pyrite-type PdN2 in Pa-3, No. 205 was studied in r²SCAN, where its nearest-neighbour N–N distance equals 1.21 angstrom and its distance between the nearest palladium and nitrogen atoms equals 2.22 angstrom.

Within r²SCAN, PbB5O7F3 in Cmc2_1, No. 36 is found to have a distance between the nearest boron and oxygen atoms of 1.36 angstrom, a distance between the nearest boron and fluorine atoms of 1.41 angstrom and a distance between the nearest lead and fluorine atoms of 2.45 angstrom.

Within r²SCAN, Y3IrO7 in Cmcm, No. 63 is found to have a distance between the nearest iridium and oxygen atoms of 1.96 angstrom and a distance between the nearest yttrium and oxygen atoms of 2.20 angstrom.

Within r²SCAN, Y2MoO3(SeO3)3 in P-1, No. 2 is found to have a distance between the nearest selenium and oxygen atoms of 1.67 angstrom, a distance between the nearest molybdenum and oxygen atoms of 1.74 angstrom and a distance between the nearest yttrium and oxygen atoms of 2.30 angstrom.

Within r²SCAN+rVV10, Ba3Mn2S6 in I4/mmm, No. 139 is found to have a distance between the nearest manganese and sulfur atoms of 2.31 angstrom and a distance between the nearest barium and sulfur atoms of 3.14 angstrom.

Within r²SCAN, SrCu2F8 in I422, No. 97 is found to have a distance between the nearest copper and fluorine atoms of 1.75 angstrom and a distance between the nearest strontium and fluorine atoms of 2.50 angstrom.

Within r²SCAN, SrBiCuOSe2 in P21/m is found to have a distance between the nearest bismuth and oxygen atoms of 2.07 angstrom, a distance between the nearest strontium and oxygen atoms of 2.48 angstrom and a distance between the nearest copper and selenium atoms of 2.49 angstrom.

Within r²SCAN, Ag3Zn4F12 in Im-3, No. 204 is found to have a distance between the nearest zinc and fluorine atoms of 2.03 angstrom and a distance between the nearest silver and fluorine atoms of 2.30 angstrom.

Within r²SCAN+U, Sr3FeTiO7 in I4mm, No. 107 is found to have a distance between the nearest iron and oxygen atoms of 1.92 angstrom, a distance between the nearest titanium and oxygen atoms of 1.95 angstrom and a distance between the nearest strontium and oxygen atoms of 2.47 angstrom.

Within r²SCAN, BaTm2O4 in Pnma, No. 62 is found to have a distance between the nearest thulium and oxygen atoms of 2.20 angstrom and a distance between the nearest barium and oxygen atoms of 2.69 angstrom.

CaAu4Sb2 in Pnma, No. 62 was studied in r²SCAN, where its distance between the nearest gold and antimony atoms equals 2.81 angstrom, its nearest-neighbour Au–Au distance equals 2.84 angstrom and its distance between the nearest calcium and gold atoms equals 3.02 angstrom.

Tl2CeBr5 in Pnma was studied in r²SCAN+U, where its distance between the nearest cerium and bromine atoms equals 2.95 angstrom and its distance between the nearest thallium and bromine atoms equals 3.35 angstrom.